Crystal & Symmetry & Case & Method & Remark & Substitution energy E_sub [eV] \\
\hline
α-N4Si3 & - & substitutional O on the N site (O_N) (site 2 of 4), 1 in every 16 substituted & MACE-MPA-0 (machine-learned potential) & - & -1.60 \\
GeSSe & P3m1 & substitutional Sb on the Ge site (Sb_Ge), 1 in every 9 substituted & PBE+D3(BJ) & - & 0.11 \\
ordered Ge0.75Si0.25O2 & Cmmm & substitutional As on the O site (As_O) (site 3 of 3), 1 in every 16 substituted & vdW-DF-cx & doubtful: it includes the strain energy of another functional's geometry & 7.79 \\
Mn4Al11 & P-1 & Co substituting for Mn (site 1 of 2), 1 in 8 & GGA-PBE & - & -0.37 \\